Computed values

Crystal & Space group & Method & Result \\
\hline
AgRh2Ge & Fm-3m & PBEsol & ΔHf -0.2 eV/atom \\
AgLa3O6 & P2/m & PBEsol & K0 122 GPa \\
Be3Mg4S6Se & R3m & r2SCAN & V/N 19 Å^3/atom \\
In2Pt4Ti3ZrSb2 & C2 & PBEsol & ΔHf -0.8 eV/atom \\